Simulation summary

With DFT-PBE, we obtain for a germanium atom occupying a silicon lattice site (next to 2 Hf, 6 Si and 4 Ti) in HfTi3Si8 (space group C2) (1/24 substitution) a density of states N(E) averaged over approximately E_F ± 0.4 eV of 0.277 states/eV per atom. With DFT-PBEsol, we obtain for a sheet of SnPb3Se4 a computed band gap of 0.92 eV. With vdW-DF-cx, we obtain for NiPt(11-20) (space group P-6m2) (6.7 Å thick film) a net magnetization of 0.50 Bohr magnetons per atom. Calculations on WC-type MoN(11-20) (space group P-6m2) (5.7 Å thick film) with DFT-PBE yield a density of states N(E) averaged over approximately E_F ± 0.2 eV of 0.477 states/eV per atom. With DFT-PBEsol, we obtain for phenacite-type Ge3N4(0001) (4.6 Å thick film) a ⟨d_NN⟩ of 1.804 Å, a geometric slab thickness excluding atomic radii of 3.892 Å and a closest atom–atom distance of 1.750 Å. With PBE+D3(BJ), we obtain for a 2D slab of HfVS4 (space group P2/m) (1 monolayer) a formation energy from the elements of -1.16 eV atom⁻¹. With DFT-PBE, we obtain for TiWC(11-20) (space group P3m1) (4.5 Å thick film) an E_surf of 3.18 J m⁻². Calculations on Na4SeS5 (space group Cm) with DFT-r2SCAN yield a mass density of 2.550 g cm⁻³, a ⟨d_NN⟩ of 2.459 Å, a cell parameter a of 8.999 Å, a cell parameter along the b axis of 6.997 Å, a unit-cell edge length c of 6.853 Å and a cell angle beta (conventional cell) of 90.68 degrees. Calculations on hexagonal CdTe with DFT-PBEsol yield a formation energy from the elements of -0.38 eV atom⁻¹. As measured, CdTe (zincblende, F-43m) has a formation enthalpy of -22.1 kcal/mol. With PBEsol+D3(BJ), we obtain for wurtzite CdS(11-20) (space group P63mc) (6.2 Å thick film) a computed band gap of 2.26 eV. When bulk CdS (P63mc) is measured, the band gap is 2.4 eV (295 K). Calculations on beta-Si3N4(0001) (4.4 Å thick film) with DFT (LDA) yield a CBM depth below vacuum of 4.86 eV. Experiment gives Si3N4 (amorphous) an electron affinity of 2.1 eV. Calculations on β-NbNO(010) (7.5 Å thick film) with HSE06@PBE yield a CBM depth below vacuum of 1.90 eV. With PET-OMat-S (machine-learned potential), we obtain for Hf2ZrCN2 (space group P-3m1) (remark: without LO-TO splitting) a highest Γ-point phonon frequency of 599 1/cm. Calculations on a platinum atom occupying a ruthenium lattice site in IrRu (space group R-3m) (1/16 substitution) with SevenNet-l3i5 (machine-learned potential) yield a substitution energy of -0.16 eV. Calculations on MgZnF4 (space group I41md) with SevenNet-l3i5+D3(BJ) (machine-learned potential) yield a Hill-averaged shear modulus G_H of 40.93 GPa, a polycrystalline Young's modulus (Hill) of 108.0 GPa, a highest Gamma-point phonon wavenumber of the calculated cell of 504.3 1/cm, an energy relative to the composition-weighted average of MgF2 and ZnF2 in their P42/mnm forms of 3.029 meV atom⁻¹, a ν_VRH of 0.319 and a v_L (polycrystal) of 6.222 km s⁻¹. With rev-vdW-DF2, we obtain for a 2D slab of PtTe (space group R-3m) (4 monolayers) a vacuum work function of 4.76 eV. Calculations on a nitrogen atom occupying an oxygen lattice site (site 4 of 4) in Ba2LaCu3O7 (space group Pmmm) (1/14 substitution) with PBE+rVV10L (remark: doubtful) yield a density of states N(E) averaged over approximately E_F ± 0.4 eV of 0.469 states/eV per atom. Calculations on a (111) film of TiPt3 (about 9 Å thick, with Ir for the outermost Pt) with rVV10 yield a vacuum work function of 5.43 eV. With rev-vdW-DF2, we obtain for HfTiCl8 (space group P-1) a formation energy from the elements of -1.93 eV atom⁻¹. Calculations on IrPtO4(100) (space group P-421m) (9.1 Å thick film) with DFT (LDA) (remark: doubtful: it includes the strain energy of another functional's geometry) yield an E_surf of 2.17 J m⁻². With PBE+D3, we obtain for InGaAlN3(001) (space group P21) (14.7 Å thick film) (remark: doubtful: it includes the strain energy of another functional's geometry) an E_surf of 2.29 J m⁻². With DFT-PBEsol, we obtain for the (11-20) surface of TiMoN2 (space group P-6m2) (8.7 Å film) a density of states N(E) averaged over approximately E_F ± 0.2 eV of 0.673 states/eV per atom. With RPBE, we obtain for SiGe(11-20) (space group P3m1) (H-passivated thin film, t = 6.0 Å) (remark: doubtful: it includes the strain energy of another functional's geometry) an excess energy per unit surface area vs. the bulk and free H2 molecules of 0.087 J m⁻². With HSE06@PBE, we obtain for a 2D slab of Ga2TeSe (space group P-3m1) (4 monolayers) a VBM depth below vacuum of 5.05 eV.